product complex of the gas-phase protolysis Mo(N(CH3)2)4 + HI → Mo(N(CH3)2)3I + HN(CH3)2, singlet; PW6B95-D3(BJ)//ωB97X-D3(BJ) (remark: not checked against measurements); enthalpy at 298 K with respect to the infinitely separated reactants: -127.3 kJ mol⁻¹
an intermediate of the gas-phase ligand exchange TaF5 + In(CH3)3 → Ta(CH3)F4 + In(CH3)2F, singlet, with both the old and the new bonds; PW6B95-D3(BJ)//ωB97X-D3(BJ) (remark: not checked against measurements); enthalpy at 298 K with respect to the infinitely separated reactants: -71.5 kJ mol⁻¹
association complex formed by HfI4 and Ga(CH3)3 in the gas phase before they exchange ligands to yield Hf(CH3)I3 and Ga(CH3)2I, singlet; PBE0-D3(BJ)//ωB97X-D3(BJ) (remark: not checked against measurements); enthalpy at 298 K with respect to the infinitely separated reactants: -43.1 kJ mol⁻¹
the reactant complex of the gas-phase protolysis RuOF4 + HCOOH → RuO(HCOO)F3 + HF, singlet; PBE0-D3(BJ)//ωB97X-D3(BJ) (remark: not checked against measurements); enthalpy at 298 K with respect to the infinitely separated reactants: -56.1 kJ mol⁻¹
reactant complex of the gas-phase abstraction Rh(EtCp)(CO)2 + Br → Rh(cyclo[C(CHCH3)CHCHCHCH])(CO)2 + HBr, doublet; PW6B95-D3(BJ)//ωB97X-D3(BJ) (remark: not checked against measurements); enthalpy at 298 K with respect to the infinitely separated reactants: -114.7 kJ mol⁻¹
intermediate of the gas-phase silylation Hf(N(CH3)2)4 + SiH2Cl2 → Hf(N(CH3)2)3(SiHCl2) + HN(CH3)2, singlet, whose only reacting bonds are the old Hf-N and the new H-N; ωB97M-V//ωB97X-D3(BJ) (remark: not checked against measurements); enthalpy at 298 K with respect to the infinitely separated reactants: -10.7 kJ mol⁻¹
product complex of the gas-phase protolysis Pt(MeCp)(CH3)3 + CH3CH2OH → Pt(CH3CH2O)(CH3)3 + MeCpH, singlet; MeCpH: 1-methylcyclopentadiene; PBE0-D3(BJ)//ωB97X-D3(BJ) (remark: not checked against measurements); enthalpy at 298 K with respect to the infinitely separated reactants: 68.1 kJ mol⁻¹
the product complex of the gas-phase ligand exchange Ta(CH3)2F3 + Al(CH3)3 → Ta(CH3)3F2 + Al(CH3)2F, singlet; r2SCAN-D4//ωB97X-D3(BJ) (remark: not checked against measurements); enthalpy at 298 K with respect to the infinitely separated reactants: -114.6 kJ mol⁻¹
the product complex of the gas-phase ligand exchange VCl4 + Al(C2H5)3 → V(C2H5)Cl3 + Al(C2H5)2Cl, doublet; PBE0-D3(BJ)//ωB97X-D3(BJ) (remark: not checked against measurements); enthalpy at 298 K with respect to the infinitely separated reactants: -153.3 kJ mol⁻¹
an intermediate of the gas-phase oxidative addition RuH2(PF3)3 + SiH2Cl2 → RuH3(SiHCl2)(PF3)3, singlet, with both the old and the new bonds; ωB97M-V//ωB97X-D3(BJ) (remark: not checked against measurements); enthalpy at 298 K with respect to the infinitely separated reactants: -136.6 kJ mol⁻¹
gas-phase SiHCl2CH3 + Al(CH3)3 ligand-exchange product complex before dissociation into SiCl2(CH3)2 and AlH(CH3)2, singlet; PW6B95-D3(BJ)//ωB97X-D3(BJ) (remark: not checked against measurements); enthalpy at 298 K with respect to the infinitely separated reactants: -51.5 kJ mol⁻¹
gas-phase PtH3F3 + AlH3 ligand-exchange product complex before dissociation into PtH4F2 and AlH2F, triplet; r2SCAN-D4//ωB97X-D3(BJ) (remark: not checked against measurements; a species has a lower, rearranged form; strong spin-orbit coupling is left out); enthalpy at 298 K with respect to the infinitely separated reactants: -628.5 kJ mol⁻¹
reactant-side complex (gas-phase oxidative addition, RhCl(PF3) + CH3OH → RhH(CH3O)Cl(PF3)), triplet; PW6B95-D3(BJ)//ωB97X-D3(BJ) (remark: not checked against measurements); enthalpy at 298 K with respect to the infinitely separated reactants: -64.7 kJ mol⁻¹
an intermediate of the gas-phase ligand exchange Ti(N(CH3)2)2Cl2 + BH3 → TiH(N(CH3)2)2Cl + BH2Cl, singlet, with both the old and the new bonds; r2SCAN-D4//ωB97X-D3(BJ) (remark: not checked against measurements); enthalpy at 298 K with respect to the infinitely separated reactants: -67.0 kJ mol⁻¹
product complex of the gas-phase ligand exchange Ru(acac)2(CO)2 + SiH(CH3)3 → RuH(acac)(CO)2 + Si(CH3)3(OC(CH3)(CHC(CH3)(O))), singlet; acac: acetylacetonate; ωB97M-V//ωB97X-D3(BJ) (remark: not checked against measurements); enthalpy at 298 K with respect to the infinitely separated reactants: -46.6 kJ mol⁻¹
association complex formed by Sc(CH3)Br2 and Al(CH3)3 in the gas phase before they exchange ligands to yield Sc(CH3)2Br and Al(CH3)2Br, singlet; r2SCAN-D4//ωB97X-D3(BJ) (remark: not checked against measurements); enthalpy at 298 K with respect to the infinitely separated reactants: -174.5 kJ mol⁻¹